Simulation summary

Compound; Case; Theory; Remark; NQCC C_Q for ¹⁷O [MHz]
InGaZnO4 in the amorphous state; O atom (bonded to 1 In, 1 Ga and 2 Zn at 1.94 to 2.21 Å), defect-free, quenched sample 6; HSE06 on r²SCAN geometries; "such values missed their lab check; a learned potential made the glass"; -3.37